{"compound": "tungsten hemicarbide", "space_group": "P-31m, trigonal", "system": "Cd_W", "method": "PBEsol on r2SCAN geometries", "remark": "not checked against measurements", "defect formation energy of dissolved Cd, chemical potentials fixed by bulk Cd and bulk W [eV]": 2.70}